diamond cubic Si in Fd3̄m, palladium–hydrogen defect pair (Pd_Si–Hᵢ), total spin moment of 1 μB in the 0 charge state and 0 μB in the -1 charge state; HISS (remark: the spin is unsure); offset ΔQ of the potential energy curve minima for charge states 0 and -1 3.35 amu^½ Å; largest atomic displacement between the 0 and -1 charge states 0.94 Å
β-Si₃N₄, rhodium in an interstitial position (Rhᵢ), total spin moment of 1 μB in the 0 charge state and 0 μB in the -1 charge state; r2SCAN; offset ΔQ of the potential energy curve minima for charge states 0 and -1 4.78 amu^½ Å; largest atomic displacement between the 0 and -1 charge states 0.44 Å
monoclinic HfO₂ in P2₁/c, iridium substituting for hafnium (Ir_Hf), total spin moment of 1 μB in the -2 charge state and 0 μB in the -3 charge state; HISS (remark: one charge is never the lowest (negative U)); offset ΔQ of the potential energy curve minima for charge states -2 and -3 3.50 amu^½ Å; largest atomic displacement between the -2 and -3 charge states 0.19 Å
wurtzite GaN, strontium substituting for gallium (Sr_Ga), total spin moment of 2 μB in the +1 charge state and 1 μB in the 0 charge state; HISS; offset ΔQ of the potential energy curve minima for charge states +1 and 0 2.31 amu^½ Å; largest atomic displacement between the +1 and 0 charge states 0.14 Å
hexagonal La₂O₃, zinc substituting for lanthanum (Zn_La), total spin moment of 0 μB in the -1 charge state and 1 μB in the -2 charge state; HISS (remark: one charge is never the lowest (negative U)); offset ΔQ of the potential energy curve minima for charge states -1 and -2 6.48 amu^½ Å; largest atomic displacement between the -1 and -2 charge states 0.69 Å
α-quartz SiO₂, copper in an interstitial position (Cuᵢ), total magnetization (μB): 1 for q = 0, 0 for q = -1, metastable minimum for q = 0; HISS (remark: one charge is never the lowest (negative U)); offset ΔQ of the potential energy curve minima for charge states 0 and -1 3.95 amu^½ Å; largest atomic displacement between the 0 and -1 charge states 0.34 Å
an O vacancy near the interface of SiO2 on 4H-SiC(11-20), 2.2 Å into the amorphous SiO2 from interface 2, at a site bonded to 2 Si; HSE06 (remark: one site in one model; one charge is only metastable; not converged with the cell's size; this method missed its lab check; includes rebonding); total mass-weighted displacement, +2/0 10.8 amu^½ Å
monoclinic ZrO2 in P21/c, Mo on Zr's site, net spin 2 μB at charge 0 and 3 μB at charge -1; HSE06; offset ΔQ of the potential energy curve minima for charge states 0 and -1 3.01 amu^½ Å; largest atomic displacement between the 0 and -1 charge states 0.33 Å
diamond-cubic Ge in Fd3̄m, carbon in an interstitial position (Cᵢ), total spin moment of 0 μB in the 0 charge state and 1 μB in the -1 charge state; HSE06 (remark: the spin is unsure); offset ΔQ of the potential energy curve minima for charge states 0 and -1 9.10 amu^½ Å; largest atomic displacement between the 0 and -1 charge states 0.67 Å
V_O defect in the interface region of a-Al₂O₃ on a-InGa₃Zn₂O₈, site with 2 Ga and 2 Zn neighbors in amorphous InGa₃Zn₂O₈, 2.4 Å away from interface 1; HSE06 (remark: one site in one model; the glass itself may hold the carrier; includes a wider rearrangement of the stack; not converged with the cell's size; a lower structure may be missing; this method missed its lab check; includes rebonding); total mass-weighted displacement, +2/0 29.1 amu^½ Å
zinc-blende GaAs, titanium substituting for gallium (Ti_Ga), total spin moment of 1 μB in the 0 charge state and 2 μB in the -1 charge state; HSE06; offset ΔQ of the potential energy curve minima for charge states 0 and -1 1.28 amu^½ Å; largest atomic displacement between the 0 and -1 charge states 0.04 Å
wurtzite AlN in P6₃mc, nickel substituting for aluminum (Ni_Al), total spin moment of 2 μB in the +1 charge state and 3 μB in the 0 charge state; DD-r2SCAN; offset ΔQ of the potential energy curve minima for charge states +1 and 0 1.02 amu^½ Å; largest atomic displacement between the +1 and 0 charge states 0.09 Å
4H-SiC, calcium substituting for silicon (Ca_Si), at the k site of Si, total magnetic moment 2 μ_B for q = 0 and 1 μ_B for q = -1; HISS (remark: the spin is unsure); offset ΔQ of the potential energy curve minima for charge states 0 and -1 1.13 amu^½ Å; largest atomic displacement between the 0 and -1 charge states 0.11 Å
InGaZnO₄ in P2/m, silver substituting for gallium (Ag_Ga), ordered cation arrangement, net magnetization 1 μB (q = -1), 0 μB (q = -2); HISS; offset ΔQ of the potential energy curve minima for charge states -1 and -2 3.39 amu^½ Å; largest atomic displacement between the -1 and -2 charge states 0.34 Å
beta-Ga₂O₃, nitrogen substituting for oxygen (N_O), 3-fold Ga-coordinated O site, mean distance 1.87 Å, total magnetic moment 1 μB for q = +2 and 0 μB for q = +1, metastable configuration for q = +2; DD-r2SCAN; offset ΔQ of the potential energy curve minima for charge states +2 and +1 2.96 amu^½ Å; largest atomic displacement between the +2 and +1 charge states 0.22 Å
c-In₂O₃, lithium substituting for indium (Li_In), In site surrounded by 6 O atoms averaging 2.19 Å away, m_tot(q = +1) = 1 μB, m_tot(q = 0) = 0 μB; r2SCAN (remark: the same atoms are lower as another defect); offset ΔQ of the potential energy curve minima for charge states +1 and 0 3.01 amu^½ Å; largest atomic displacement between the +1 and 0 charge states 0.23 Å